Simulation summary

At the r2SCAN+rVV10 level, a self-trapped electron in Ge2SeS (space group P21/m) (remark: no self-trapped carrier was found) shows a trapping energy of 0.00 eV.